Calculated properties

GaAlN2 [P3m1] by DFT-PBE => lattice parameter a 3.172 angstrom, c-axis lattice parameter 15.42 angstrom, density ρ 4.624 g/cc, mean nearest-neighbour distance 1.924 angstrom
CdTe$_{2}$Zn [R3m] by DFT-PBEsol => lattice parameter a 4.433 angstrom, c-axis lattice parameter 21.87 angstrom, density ρ 5.796 g/cc, mean nearest-neighbour distance 2.677 angstrom